First-principles data

Lu₆AsS₄ (space group #63) by r²SCAN => ΔHf -1.82 eV per atom
Fe₂Co₃In (space group #12) by PBEsol => ΔHf 0.12 eV per atom
Ta3Nb3W4Mo4 (space group Amm2), Amm2 order with 33% unlike pairs by SOGGA (remark: doubtful: it includes the strain energy of another functional's geometry) => ΔHf -0.06 eV per atom
Co₄Ag₃ (space group #139) by HSE06 (remark: doubtful: it includes the strain energy of another functional's geometry) => ΔHf 0.18 eV per atom
IrNi4Ag3 (space group P3m1) by PET-OMat-S (machine-learned potential) => ΔHf 0.19 eV per atom
SnC₉Si₂ (space group #115) by vdW-DF-cx (remark: doubtful: it includes the strain energy of another functional's geometry) => ΔHf 0.72 eV per atom
CsLiZnS₂ (space group #119) by HSE06 => ΔHf -1.25 eV per atom
W₃VSe₈ (space group #187) by rev-vdW-DF2 => ΔHf -0.59 eV per atom